low-density non-crystalline InGaZnO4 (mass density 5.53 g/cm³), H atom (of a hydroxyl; nearest O at 1.002 and 1.59 Å; its O has Zn at 1.91 Å (which has 4 O), Zn at 1.97 Å (3 O)) at interstitial H (charge -1; as a hydroxyl; nearest metals Zn at 2.4 Å, Zn at 2.5 Å, Zn at 2.7 Å, In at 3.2 Å and Ga at 3.3 Å) / LAK on r2SCAN geometries (remark: such values missed their lab check, which had only other elements; a learned potential made the glass; it may ionize in a larger cell; metals trap two of the electrons, and in HSE06 such forms are almost never as stable as charge +1; includes a lasting rearrangement of the glass) / ²H quadrupole coupling constant C_Q: 0.186 MHz / quadrupole asymmetry parameter η: 0.07